Computed values

Crystal & Symmetry & Case & Functional & Result \\
\hline
orthorhombic Cd$_2$GeSe$_4$ & Fmm2, orthorhombic & - & DFT-LDA & computed bandgap 1.1 eV \\
monoclinic Cd$_4$Sn$_2$SeS$_7$ & Pm, monoclinic & - & DFT (PBEsol) & computed bandgap 1.4 eV \\
tetragonal Cs$_2$SnCl$_4$Br$_2$(100) surface & I4/mmm, tetragonal & 11.3 Å slab & DFT-LDA & electron affinity χ 4.7 eV \\
orthorhombic Ag$_3$TeSe$_4$ & Pmn2$_1$, orthorhombic & - & MACE-MPA-0 (machine-learned potential) & G$_{Hill}$ 5.56 GPa; Young's modulus (Voigt–Reuss–Hill average) 15.68 GPa; Poisson's ratio from the Hill-averaged bulk and shear moduli 0.410; longitudinal sound speed in the polycrystalline material 2.576 km/s; shear sound speed (polycrystalline) 1.005 km/s; Debye temperature from elastic constants 110.5 K \\
CoNi6Cu & P4/mmm & neutral Co-on-Ni antisite (next to 4 Co and 8 Ni), 32-atom cell & r2SCAN meta-GGA & average outward breathing displacement of the defect's nearest neighbours -0.002 Å; greatest distance moved by any host atom 0.016 Å \\
tetragonal MgZnSe$_2$ & I$\bar{4}$2d, tetragonal & - & HSE06 hybrid DFT & computed lowest direct band-gap energy E$_{dir}$ 2.990 eV \\
tetragonal Mg$_8$In & I4/mmm, tetragonal & neutral B$_{i}$ defect, 27-atom host supercell, Mg-rich regime & DFT (PBEsol) & formation energy E$_f$ 1.1 eV \\
CuAg & Pmma & - & RPA@r²SCAN & mixing energy relative to Ag and Cu in the P63/mmc structure 78.41 meV per atom \\
orthorhombic Ti$_2$GeSi$_3$(110) surface & Pmm2, orthorhombic & 6.7 Å slab & DFT (PBEsol) & γ$_{surf}$ 1.6 J/m2 \\
hexagonal Laves phase Be$_2$W & - & neutral Va$_{Be}$ defect (site 1 of 2), 36-atom simulation cell & r2SCAN meta-GGA & mean density of states in a window of roughly ±0.4 eV centred on E$_F$ 0.264 states/eV per atom \\
monoclinic Rh$_4$CoNi$_5$(100) surface & C2/m, monoclinic & 12.8 Å slab & DFT (PBEsol) & mean density of states in a window of roughly ±0.2 eV centred on E$_F$ 1.661 states/eV per atom; spin polarization P close to the Fermi level -21.42 %; largest atomic spin magnetic moment 1.797 Bohr magnetons \\
Ba2TiNbO6 & P4/mmm & - & DFT (PBEsol) & mean density of states in a window of roughly ±0.4 eV centred on E$_F$ 0.213 states/eV per atom \\
monoclinic NbMo$_3$S$_7$Se & Cm, monoclinic & - & rVV10 & mean density of states in a window of roughly ±0.4 eV centred on E$_F$ 0.329 states/eV per atom \\
LuYO4 & Cm & (010) surface, 3.6 Å film & r²SCAN+D3(BJ)-ATM & γ$_{surf}$ 1.5 J/m2 \\
trigonal Cs$_2$FeF$_6$(11$\bar{2}$0) surface & P$\bar{3}$m1, trigonal & 6.1 Å slab & r2SCAN meta-GGA & electron affinity χ 5.1 eV \\
tetragonal ZrSnO$_4$ & I4$_1$md, tetragonal & - & r2SCAN meta-GGA & formation energy -2.8 eV/atom \\